Computed values

| compound | space group | method | result |
|---|---|---|---|
| trigonal Pd4Ta2O9 (10-11) | P-3c1, trigonal | r2SCAN+U | γ_surf 0.67 J m⁻² |
| monoclinic Na3InF6 (sodium hexafluoroindate) | P21/c, monoclinic | DFT (r2SCAN) | bulk modulus B_0 46 GPa |